DFT results

compound	symmetry	case	theory	mean distance d_avg of the 4 nearest atoms from the Al site [angstrom]
Al5PAs4	Cm	-	DFT-r2SCAN	2.440
Al4PSb3	Cm	-	DFT-PBEsol	2.597
AlGa4PAs4	Cm	-	DFT-PBE	2.473
AlIn3N4	Cm	-	DFT (LDA)	1.940
Al2PAs	Cm	-	DFT-r2SCAN	2.414
AlN (aluminum nitride)	P63mc	using the NbN cell parameters	DFT-r2SCAN	2.056
ScAl3N4	Pm	-	DFT-r2SCAN	1.911
Al4Sb3Bi	Cm	-	DFT-PBEsol	2.689